First-principles data

A fluorine dopant on an oxygen site (F_{O}) (site 2 of 4) in TeSO₄ [Cc, No. 9] (on 1 of 16 sublattice sites) was studied in PBEsol, where its net spin magnetisation per cell equals 1 μ_B and its largest local spin magnetic moment μ_spin equals 0.180 μ_B.